{"formula": "Sn2TeBr2", "sg": "R-3m", "xc": "r²SCAN+rVV10 shifted to the HSE06 gap", "calculated onset above band gap [eV]": 0.37, "onset of direct absorption at 10 per μm [eV]": 2.27, "direct absorption at 589 nm [per μm]": 4.8, "efficiency of an ideal solar cell 0.5 μm thick by direct absorption [%]": 21.9}
{"formula": "TlMnPdCl6", "sg": "P1", "xc": "r²SCAN+U+rVV10 shifted to the HSE06 gap", "calculated onset above band gap [eV]": 0.07, "onset of direct absorption at 10 per μm [eV]": 1.76, "direct absorption at 589 nm [per μm]": 8.6, "efficiency of an ideal solar cell 0.5 μm thick by direct absorption [%]": 27.3}